Calculated properties

compound	symmetry	method	bulk modulus [GPa]
ordered Mg0.25Hg0.75Se0.25Te0.75	#38	r²SCAN	41
Nb3Mo3RuCu	#25	PET-OMat-S (machine-learned potential)	204
CaSrGe	#216	PBEsol	33
OsPd5	#65	PBEsol	235
VNO	#14	PET-MAD-S 1.6 (machine-learned potential)	225
Zr4PdPt3Ge4	#215	PBEsol	155
IrRh2Te3S6	C2/m	PET-OMAD-S (machine-learned potential)	96
AuSnAs	#160	PET-OMat-S (machine-learned potential)	39
Sr8RuPt3	Pm-3m	MACE-MPA-0 (machine-learned potential)	31
La2Y3Ta2O12	#12	PBEsol	154
ordered Hf0.5Ti0.5TaN	#6	PBEsol	246
HfPtSn2S8	#12	MACE-MPA-0 (machine-learned potential)	41